{"compound": "tetragonal NbFe₂Ni₅", "space_group": "I4/mmm", "method": "rev-vdW-DF2", "magnetic moment [μB/atom]": 0.77}
{"compound": "tetragonal Sc₂Ni₉Ga", "space_group": "P4/mmm", "system": "+2.4% biaxial strain in the (001) plane", "method": "r²SCAN", "magnetic moment [μB/atom]": 0.18}
{"compound": "orthorhombic Y₂CrNiGe₄", "space_group": "Amm2", "method": "LDA", "remark": "not the ground state", "magnetic moment [μB/atom]": 0.36}
{"compound": "tetragonal CoNi₂Pd", "space_group": "P4/mmm", "method": "PBEsol+SOC", "magnetic moment [μB/atom]": 0.82}